Simulation summary

With DFT (r2SCAN), we obtain for low-density amorphous InGaZnO4 (5.53 g/cm³) with an O vacancy (model 6 (168 atoms/cell)) (remark: a learned potential made the glass; not checked against measurements; the RPA puts such levels lower in energy; corrected for the glass's own relaxation) an energy separation E_C − E_T for the +2/0 transition between the lowest-energy sites of the two charge states of -0.12 eV.

Calculations on an O vacancy holding two H in amorphous In-Ga-Zn oxide (In:Ga:Zn = 5:1:6) (mean over sites) with HISS (remark: a learned potential made the glass; not checked against measurements; some of its traps are shallow in r2SCAN, and may ionise in a larger cell) yield an E_CBM - E(2+/0) of -0.48 eV and a position of the +2/0 charge-state transition below the conduction band bottom, once each charge state has taken any downhill hop of -0.41 eV.

Calculations on an interstitial O2 molecule in amorphous In-Ga-Zn oxide (In:Ga:Zn = 2:3:1) (at a site beside a void where it rests at charge 0 as a triplet O2 molecule, with O bonded to no metal, and O bonded to no metal) with DFT (r2SCAN) (remark: a learned potential made the glass; not checked against measurements, and a related check on crystals missed; one site in one model) yield an E_CBM - E(0/2-) of 0.60 eV, an E_CBM - E(0/1-) of 0.15 eV and an E_CBM - E(1-/2-) of 1.04 eV.

With DD-PBE0, we obtain for hydrogen-occupied oxygen vacancy (one H) in a-In-Ga-Zn-O, metal atomic ratio In:Ga:Zn = 10:1:1 (avg. over sites) (remark: a learned potential made the glass; not checked against measurements; leaves out sites that trap nothing, so probably too deep for the whole film; some of its traps are shallow in r2SCAN, and may ionise in a larger cell) an E_CBM - E(1+/1-) of -0.78 eV and a position of the +1/-1 charge-state transition below the conduction band bottom, once each charge state has taken any downhill hop of -0.96 eV.